First-principles data

- GePbS6Se2Zr2 (space group Cm, No. 8), +1% biaxial strain in the (100) plane: HISS calculated lowest direct bandgap 1.613 eV
- MgNOY (space group P4/mmm, No. 123): MACE-MPA-0 (machine-learned potential) (remark: without LO-TO splitting) maximum zone-center phonon frequency (no LO-TO splitting) 510 cm⁻¹
- GeRu2SiSr (space group I4mm, No. 107): DFT-HSE06 V/N 18.7 Å^3/atom
- Co2GeNiSi (space group P-6m2, No. 187), at 6 GPa: DFT-r2SCAN (ρλ)_c 14.68 10⁻¹⁶ Ω m²
- Ba4Zn2AsP3 (space group Cm): DFT-r2SCAN V/N 29.2 Å^3/atom
- BaGe6Ir2La (space group Amm2, No. 38), on the lattice of BaSrIr2Ge6: r2SCAN+SOC DOS within ~0.2 eV of EF 0.309 states/eV per atom
- KP3 (space group I4/mcm, No. 140): DFT (LDA) (remark: doubtful: it includes the strain energy of another functional's geometry) enthalpy of formation 0.17 eV atom⁻¹
- HfSnS3Se (space group Cm): HSE06+D3(BJ) calculated lowest direct bandgap 1.975 eV
- CaSr3Zn2 (space group P4/mmm, No. 123): DFT-PBEsol DOS within ~0.2 eV of EF 0.814 states/eV per atom, shear modulus (VRH average) 15.62 GPa, E_VRH 37.81 GPa, elastic stiffness constant C11 46.38 GPa, elastic stiffness constant C12 8.02 GPa, elastic stiffness constant C13 12.91 GPa
- CNRuTa (space group Amm2, No. 38): HISS DOS within ~0.2 eV of EF 0.331 states/eV per atom
- B2LaMo2N2Y (space group P4mm, No. 99): PET-OMat-S (machine-learned potential) shear modulus (VRH average) 74.62 GPa, E_VRH 195.2 GPa, elastic stiffness constant C11 237.2 GPa, elastic stiffness constant C12 190.4 GPa, elastic stiffness constant C13 79.87 GPa, elastic stiffness constant C33 352.3 GPa
- Rh3Sn (space group Pm-3m, No. 221), on the lattice of Ni3Sn: LDA (VWN) DOS within ~0.2 eV of EF 0.812 states/eV per atom, mean Fermi speed 3.972 10⁵ m/s
- GaAl2P3 (space group P3m1): DFT-r2SCAN (remark: without LO-TO splitting) maximum zone-center phonon frequency (no LO-TO splitting) 453 cm⁻¹
- CaBiAsO6 (space group P312): RPA@r2SCAN enthalpy of formation -1.73 eV atom⁻¹
- MoNTa (space group P4/nmm, No. 129): r2SCAN+SOC enthalpy of formation -0.88 eV atom⁻¹
- Pd2Ti (space group I4/mmm, No. 139), +1% uniaxial strain along [100]: vdW-DF2 calculated band gap Eg 0.00 eV
- LaSeTeY (space group R3m, No. 160): DFT-HSE06 enthalpy of formation -1.90 eV atom⁻¹
- AgSb2 (space group P-3m1, No. 164), on the lattice of CdSb2: DFT-PBEsol room-temperature resistivity 25.0 μΩ cm
- AlMo2Rh (space group I4/mmm, No. 139): MACE-MPA-0 (machine-learned potential) (remark: without LO-TO splitting) maximum zone-center phonon frequency (no LO-TO splitting) 233 cm⁻¹
- A15 GaV3, +3.6% shear strain between [110] and [001]: PET-MAD-S 1.6 (machine-learned potential) (remark: without LO-TO splitting) maximum zone-center phonon frequency (no LO-TO splitting) 255 cm⁻¹
- Sr2As2O2Se3 (space group C2/m): GW (G0W0@r2SCAN) calculated band gap Eg 1.56 eV
- KNaO6Ta2 (space group Fm-3m, No. 225), -4.5% biaxial strain in the (001) plane, other dimensions held: LMBJ calculated band gap Eg 4.16 eV
- Cd5ZnSe2Te4 (space group P3m1): DFT-PBEsol incompressibility 45 GPa
- K2CdGeTe4 (space group I-4): DFT-r2SCAN (remark: without LO-TO splitting) maximum zone-center phonon frequency (no LO-TO splitting) 225 cm⁻¹